At the SOGGA level, the (100) surface of palladium silver fluoride PdAgF4 (C2/m, monoclinic) (14.3 Å thick film) (remark: doubtful: it includes the strain energy of another functional's geometry) shows a surface energy γ of 0.16 J/m^2. According to HSE06, an isolated sheet of hafnium tantalum selenide Hf3TaSe8 has a work function of 4.96 eV. According to PBEsol, Cu-site Ni (NiCu) in intermetallic BaCu2Al3 (Cmcm, orthorhombic) (1 of 8 replaced) has a density of states within about 0.4 eV of the Fermi energy of 0.317 states/eV per atom. According to r2SCAN+D3(BJ), a neutral Rb vacancy (8-fold site) in Rb2AsP2 (Fmmm) (50-atom cell) (remark: doubtful: the moment doesn't fit the electron count, so bands are partly filled on this k-mesh) has a total spin magnetic moment of the cell of 0.641 μB and a largest single-site spin moment (m_max) of 0.022 μB. At the PBEsol level, a neutral missing In atom (VIn) in intermetallic CaCu4In (F-43m, cubic) (24-atom cell, μ_i = μ_i(pure element)) shows an E_f of 1.80 eV. According to r2SCAN+D3(BJ), S2Se3TeZr3 (P1, triclinic) has a volume of 25.8 Å³ per atom. According to HSE06, Te substituting for Bi in rhombohedral BiFeO3 (R3c) (1 in 6) has a calculated largest energy gap near the Fermi level of 1.220 eV, a calculated electronic gap between occupied and empty levels of 0.758 eV, a total spin magnetic moment of the cell of 1 μB and a largest single-site spin moment (m_max) of 4.120 μB. According to PET-OMat-S (machine-learned potential), Er on the In site in InP (indium phosphide) (1 in 16) has an energy of substitution of -1.43 eV. According to SG4, Ga substituting for Al in In3AlPAs3 (Pmm2) (1 in 4) has an energy of substitution of 0.28 eV. At the HSE06 level, intermetallic Pd3PtIn4 (Im-3m, cubic) shows a calculated band gap of 0.00 eV. According to LDA, the (010) surface of aluminum telluride (Cc, monoclinic) (12.7 Å thick film) (remark: doubtful: it includes the strain energy of another functional's geometry) has a surface energy γ of 0.45 J/m^2. At the r2SCAN+D3(BJ) level, Pt2SSe5Ti (P3m1, trigonal) shows a density of states within about 0.4 eV of the Fermi energy of 0.187 states/eV per atom. According to rVV10, a neutral missing Se atom (VSe) (site 2 of 4) in tantalum platinum selenide TaPt3Se8 (P-3m1, trigonal) (supercell size: 36 atoms) has a density of states within about 0.4 eV of the Fermi energy of 0.390 states/eV per atom. At the LDA level, an isolated sheet of Bi4Sb2Se4Te5 (Cm, monoclinic) (1L) shows an average electron effective mass of 0.11 m_e. At the r²SCAN level, intermetallic LaYAl2 (I4/mmm, tetragonal) shows a volume of 25.4 Å³ per atom. According to HSE06, Pd-site Cd (CdPd) (next to 7 Ga, 1 Hf and 6 Pd) in intermetallic HfPd3Ga2 (P-3m1, trigonal) (1 of 18 replaced) has an energy of substitution of 1.74 eV.